Simulation summary

Sc2AsPO6 (space group R3m) / LDA / reciprocal of the direction-averaged inverse hole effective mass: 3.784 mₑ / G_VRH: 30.11 GPa / Young's modulus (Voigt–Reuss–Hill average): 81.99 GPa / elastic stiffness coefficient c11: 198.8 GPa / elastic stiffness coefficient c12: 129.3 GPa / elastic stiffness coefficient c13: 66.47 GPa
SnBi2PbO6 (space group R3) / PBEsol / E_f: -1.4 eV/atom
Na2AgPbCl6 (space group R3), neutral chlorine vacancy (VCl) (site 1 of 2), 30-atom host supercell / r2SCAN / average outward displacement of the defect's nearest neighbors: 0.206 Å / greatest distance moved by any host atom: 0.371 Å
ordered TiSi0.5Ge1.5 (space group C222), gallium on the silicon site (GaSi), 1/6 substitution / r2SCAN / electronic DOS in a window of about ±0.4 eV centered on the Fermi energy: 0.383 states/eV per atom
In3Sb2 (space group P-3m1), (10-10) surface, 4.2 Å film / HSE06 (remark: doubtful) / electronic DOS in a window of about ±0.2 eV centered on the Fermi energy: 0.602 states/eV per atom
V2MnBr6 (space group C2/m), free-standing 2D crystal, 1 ML / LDA (remark: not the ground state) / ionisation energy: 4.6 eV
Nb6O (space group C2/m), nitrogen on the oxygen site (NO), 1/4 substitution / HSE06 / energy of substitution: 1.3 eV
In4Se3S2 (space group C2/m), antimony on the selenium site (SbSe) (5-fold site), 16.7% Sb substitution / r2SCAN / a-axis lattice constant: 13.48 Å / unit-cell edge length b: 4.003 Å / lattice parameter c: 10.02 Å / avg. dopant–NN distance (5 neighbors): 2.915 Å / change in cell volume per atom: 1.922 %